Hf5As4 [I4/m] by GGA-PBEsol -> E_form -0.80 eV atom⁻¹
LaNiO6Br [P312] by r²SCAN (remark: not the ground state; doubtful: two programs disagree under PBEsol) -> E_form -1.14 eV atom⁻¹
ordered Zr0.5Ti0.5Hf2TaGe2 [Pmm2] by SOGGA (remark: doubtful: it includes the strain energy of another functional's geometry) -> E_form -0.42 eV atom⁻¹
BaLa5Te8 [I-4] by r²SCAN -> E_form -1.90 eV atom⁻¹
W2VSnSe8 [P3m1] by PET-OMat-S (machine-learned potential) (remark: doubtful: it includes the strain energy of another functional's geometry) -> E_form -0.31 eV atom⁻¹
CaCu4In2Sn [R-3m] by PET-OMat-S (machine-learned potential) -> E_form -0.05 eV atom⁻¹
In4NPAs2 [P3m1] by PET-OMAD-S (machine-learned potential) -> E_form 0.00 eV atom⁻¹
ordered GaInTe2.5Se0.5 [P1] by HSE -> E_form -0.46 eV atom⁻¹